- Rb2KInBr4 (P2/m), +2% uniaxial strain along [001], other dimensions held: HSE06 hybrid DFT calculated band gap 3.93 eV
- barium calcium oxide (Ba₃CaO₄) (#65): DSH calculated band gap 4.56 eV
- scandium silver gallium sulfide (ScAg₂GaS₄) (#82): HSE06 hybrid DFT calculated band gap 2.98 eV
- triiron nitride (#182): WC calculated band gap 0.00 eV